Simulation summary

## bare Rh(111), C atom (in C4H9S; bonded to 2 H and 2 C; one of 2 alike) of reacted BuSH (split into C4H9S (on Rh) and H (on Rh)), coverage 1.01 per nm²
r2SCAN+rVV10 results
remark: other products may be lower
d_min(C–H): 1.10 Å
C-H bond length (max): 1.11 Å
d(C–C): 1.52 Å
height h above the top non-H atom of the adsorbate-free slab: 3.3 Å

## amorphous Al2O3 with 7.2 OH per nm², reaction C3H9Si* + H2 → C3H10Si + H* at a full inhibitor layer of (dimethylamino)trimethylsilane (bound by SiMe3(NMe2) + H* → SiC3H9* + C2H7N; 2.7 per nm²), 1.11 nm² cell, gas at 10 Pa
transition-state theory on ωB97M-V//r2SCAN+rVV10 results
remark: r2SCAN+rVV10 missed its lab check on layers' densities and losses; one patch of a glass that a learned potential made; the slab has a lower form; with estimated vibrations
log10 of the net rate per site in s⁻¹ at 150 °C, ignoring competing reactions: -26.0
log10 of the net rate per site in s⁻¹ at 250 °C, ignoring competing reactions: -20.5
log10 of the net rate per site in s⁻¹ at 350 °C, ignoring competing reactions: -16.8
log10 of the net rate per site in s⁻¹ at 450 °C, ignoring competing reactions: -14.1

## amorphous Si₃N₄ slab with coverages of 4.3 NH₂ nm⁻² and 4.3 NH nm⁻², holding the Mo(cht)(CO)₂ fragment left when Mo(cht)(CO)₃ loses CO, reaction Mo(cht)(CO)2* + H2 → Mo(cht)(CO)2(H2) (which leaves the surface), cell footprint 1.16 nm², gas pressure set to 10 Pa
transition-state theory on rev-vdW-DF2//r2SCAN+rVV10 results
remark: not checked against measurements; a lower path may exist; its edge-sharing tetrahedra may be unusually reactive; one patch of a glass that a learned potential made; the slab has a lower form
activation energy of the reaction from the adsorbed state, from the local Arrhenius slope at 250 °C: 1.05 eV
log10[k(250 °C)/s⁻¹] for the adsorbed precursor state reacting: 1.9
base-10 logarithm of the reverse rate coefficient in s⁻¹ at 250 °C: 9.0
log10 of the reactive sticking probability at 250 °C: -11.3

## oxidation of a model Si(100) site by H₂O₂ in water (Si-Si bond of SiH(OH)-Si, edge of a Si10 cage with H caps), extra explicit H2O: 3, etchant: 1 mol/L, reaction type: multistep oxidation
r2SCAN-D4/SMD//B3LYP-D4 results
remark: this method missed its lab check; the change with temperature is unreliable
base-10 logarithm of the per-bond Eyring rate in s⁻¹ at 80 °C and an etchant concentration of 1 mol L⁻¹: 2.0

## the gas-phase protolysis AlH(CH3)2 + HCl → AlH(CH3)Cl + CH4
transition-state theory with Eckart tunneling on PBE0-D3(BJ)//ωB97X-D3(BJ) results
remark: the same calculation in ωB97M-V missed its lab check on rates
log10 of the bimolecular rate constant in cm³/(molecule·s) at 100 °C (high-pressure limit): -11.6
log10 of the bimolecular rate constant in cm³/(molecule·s) at 200 °C (high-pressure limit): -11.8
log10 of the bimolecular rate constant in cm³/(molecule·s) at 300 °C (high-pressure limit): -12.0
log10 of the bimolecular rate constant in cm³/(molecule·s) at 400 °C (high-pressure limit): -12.0

## GaN, layered hexagonal, buckling suppressed by constraint, La dopant on 16.7% of cation sites, on a wurtzite-phase (0001) template at +3% epitaxial strain, single quasirandom Ga₄₀La₈N₄₈ supercell
DFT (LDA) results
remark: not checked against measurements
ΔE relative to the wurtzite film: 353.9 meV per formula unit

## decomposition of adsorbed SiH₃N(C(CH₃)(NCH₃))(CH₃) to adsorbed SiH₂N(C(CH₃)(NCH₃))(CH₃) and adsorbed H over the Co/Si-terminated (100) surface of CoSi
r2SCAN+rVV10//rev-vdW-DF2 results
remark: the same calculation in rev-vdW-DF2 missed its lab check; it probably has a faster way to split; the slab's lower magnetic state isn't used
energy barrier for the surface reaction from the adsorbed initial state: 0.06 eV
energy of the activated complex relative to the reactant in the gas phase: -3.01 eV

## amorphous TiO2 with 4.1 OH per nm², reaction Ru(cymene)(chd) → Ru(cymene)* + chd (Ru(cymene)(chd) = (1,3-cyclohexadiene)(p-cymene)ruthenium), 1.46 nm² cell, gas at 10 Pa
transition-state theory on rev-vdW-DF2//r2SCAN+rVV10 results
remark: this method missed its lab check on sticking probabilities; a higher saddle may lie on the way; a lower path may exist; a spin crossing wasn't calculated; one patch of a glass that a learned potential made; the saddle covers only part of the step; with estimated vibrations
log10 of the net rate per site in s⁻¹ at 150 °C, ignoring competing reactions: -12.7
log10 of the net rate per site in s⁻¹ at 250 °C, ignoring competing reactions: -10.7
log10 of the net rate per site in s⁻¹ at 350 °C, ignoring competing reactions: -9.4
log10 of the net rate per site in s⁻¹ at 450 °C, ignoring competing reactions: -8.4

## the reaction Al(CH3CH(CH2)CH3)* → Al* + CH3CH(CH2)CH3* on Al/Ir-terminated IrAl(110)
r2SCAN+rVV10//rev-vdW-DF2 results
remark: the same calculation in rev-vdW-DF2 missed its lab check; a much lower path may exist
energy barrier for the surface reaction from the adsorbed initial state: 1.80 eV

## zinc-blende GaAs (space group F4̄3m), As–O defect pair (As_{Ga}–O_{As}), charge +1, atom: Ga with 1 O at 2.00 Å and 3 As at 2.44 to 2.51 Å, 2.0 Å from the defect
r2SCAN ΔSCF results
remark: such values missed their lab check, which had only other elements; one k-point can split like atoms by about 0.3 eV
Ga 2p BE shift vs. pristine crystal: 0.57 eV
initial-state term of ΔEB(Ga 2p) (defective minus perfect crystal): 0.38 eV
final-state term of the Ga 2p CLS (referenced to the defect-free bulk): 0.19 eV

## amorphous In-Ga-O with In:Ga = 1:1, In atom (bonded to 5 O at 2.09 to 2.17 Å), no defects, quench #4
r2SCAN with semicore states results
remark: such values missed their lab check, which had only other elements; a learned potential made the glass
¹¹⁵In quadrupolar coupling constant C_Q: 287 MHz

## NiAl(110) with 4.3 Br per square nanometre adsorbed on its terrace, etch step *AlBr + *Br → AlBr2(g) (the Al is an adatom, and takes Br from the terrace), surface area of 0.92 nm² per cell
r2SCAN+rVV10 results
remark: not checked against measurements; the open-shell product is less sure
reaction energy including product desorption: 3.16 eV
product desorption energy: 3.38 eV
energy to desorb the gaseous product from its lowest-energy adsorbed form found: 3.50 eV

## the gas-phase dissociative electron attachment e⁻ + RhFCl → RhCl⁻ + F
B2GP-PLYP-D3(BJ)//ωB97X-D3(BJ) results
remark: not checked against measurements
minimum energy thermochemically required for the reaction at 0 K: 2.49 eV

## wurtzite AlN doped with 16.7% La on the cation sites, -3% biaxially strained (0001) film, disorder represented by a single Al₄₀La₈N₄₈ SQS, concerted polarization flip through the flat-layered hexagonal structure
DFT-PBEsol results
remark: not checked against measurements
energy barrier to polarisation reversal, ΔEb: 480.4 meV per formula unit
total energy change on polarization reversal with the dopant configuration frozen: 9.9 meV per formula unit
½ΔP on switching, c-axis component: 135.6 μC cm⁻²

## amorphous InGa₃Zn₂O₈ with an amorphous Al₂O₃ overlayer, O atom (bonded to 1 Ga at 1.90 Å, 2 Zn at 1.97 Å and 1 In at 2.20 Å; 5.8 Å into the amorphous InGa3Zn2O8 from the interface) in a stack
hybrid DFT (HSE06) results
remark: one small model of the interface
ground-state IAO charge of O: -1.04 e

## dissociative ionization of gas-phase InCl₃ by electron impact to give InCl₂⁺ + Cl + 2e⁻
r2SCAN-D4//ωB97X-D3(BJ) results
remark: not checked against measurements
minimum energy thermochemically required for the reaction at 0 K: 11.84 eV

## one Cd atom on free-standing monolayer h-BN with a 21.8° tilt boundary of pentagons and heptagons, with B-B bonds
r2SCAN+rVV10 results
remark: this method missed its lab check
binding energy at the global-minimum site with respect to the free atom, positive if bound: 0.24 eV
ETS (through-sheet penetration, free atom = 0): 7.23 eV
most favourable site energy per Cd atom relative to bulk Cd: 1.09 eV
energy change on moving one Cd atom from the bulk to the transition state for crossing the sheet: 8.56 eV
energy at the most stable site relative to an adatom on the pristine sheet: -0.06 eV
energy of the penetration transition state referenced to the adatom on the pristine sheet: 7.41 eV

## IrSi (space group Pnma), randomly distributed Si vacancies, mean over directions with stationary atoms, defect-to-lattice-site ratio 12.0:100, or 24% of the silicon positions
r2SCAN + Kubo-Greenwood on PBEsol geometries results
remark: not checked against measurements; part may come from the host's own distortion; a cell changed shape, which a film might not allow
residual resistivity ρ0: 189 micro-ohm cm
specific residual resistivity of the defects ρ0/c: 16 μΩ cm per % of sites

## a shorted capacitor of tetragonal (P4mm) BaTiO3 (001) between Al(001) electrodes, 17 cation planes thick, ending in TiO2, fcc Al strained to fit the film, abrupt single-domain model, at the interface that the polarization points toward
r2SCAN+rVV10 results
remark: not checked against measurements
number of contacts from film O to electrode Al, normalized by interface area: 12.7 per nm²
shortest contact distance between film O and electrode Al atoms: 1.89 Å
average contact length d_avg from oxygen in the film to aluminum in the electrode: 1.89 Å
number of contacts from film Ti to electrode Al, normalized by interface area: 25.4 per nm²
shortest contact distance between film Ti and electrode Al atoms: 2.81 Å
average contact length d_avg from titanium in the film to aluminum in the electrode: 2.81 Å

## hexagonal wurtzite Al₀.₇₅Sc₀.₂₅N with a cation-site Zn fraction of 2.08% and an anion-site O fraction of 2.08%, zero stress, single Al₃₅Sc₁₂ZnN₄₇O SQS, monodomain state
DFT (r2SCAN) results
remark: not checked against measurements
second-order elastic constant C11: 325 GPa
second-order elastic constant C12: 143 GPa
second-order elastic constant C13: 127 GPa
second-order elastic constant C33: 250 GPa
second-order elastic constant C44: 103 GPa

## ZrB₂ (space group P6/mmm), vacancy-mediated Zr self-diffusion, self-diffusion, rich conditions limited only by precipitation of the pure elements or spontaneous vacancies, not by secondary compounds
RPBE on r2SCAN geometries results
remark: the same calculation in r2SCAN missed its lab check; may not be converged with the cell's size; diffusion in real samples may be far faster
Zr-rich activation energy for diffusion via equilibrium vacancies: 10.94 eV
B-rich activation energy for diffusion via equilibrium vacancies: 7.95 eV

## zinc-blende InAs, Mg at an interstitial site (Mgᵢ), at the chemical-potential limit giving the lowest formation energy, Δμ(Mg) = -0.82 eV (elemental reference)
r2SCAN+rVV10 with HSE06 band edges results
remark: a lower state may be missing; not checked against measurements
defect formation energy of the +2 charge state for EF at the valence band edge: -0.11 eV
formation energy (EF = Eg/2): 0.32 eV

## isolated neutral Co–Hg diatomic system, zero of energy at infinitely separated atoms, lowest electronic state obtained
scalar-relativistic PBE0 results
remark: not checked against measurements
two-body interaction energy at 2.4 Å separation: -0.031 eV

## O vacancy with added H near the interface of orthorhombic Hf0.5Zr0.5O2(100) on amorphous SiO2, orthorhombic Hf₀.₅Zr₀.₅O₂ side, distance to interface 1 = 0.3 Å
TASK results
remark: one site in one model; shallow levels aren't counted; the passivant doesn't stay bonded at the defect; includes a wider rearrangement of the stack; its depth differs with its charge
thermodynamically stable charge state at EF = E_VBM of orthorhombic Hf₀.₅Zr₀.₅O₂: 3 e
lowest-energy charge state with the Fermi level at the conduction-band minimum of orthorhombic Hf₀.₅Zr₀.₅O₂: -1 e